Computed values

We ran r2SCAN on r2SCAN+rVV10 geometries on a surface Cu atom (bonded to H and 8 Cu; level with the adsorbate-free surface's top heavy atom) beside reacted SiH3(NiPr2) (split into C6H16NSi (on Cu) and H (on Cu)) on pristine copper (100) substrate (adsorbate coverage of 0.99 per nm²) (remark: other products may be lower) and found that its Bader charge of Cu (ground state) is 0.08 e and its Bader charge of Cu (with the core hole, counting its charge) is 0.55 e.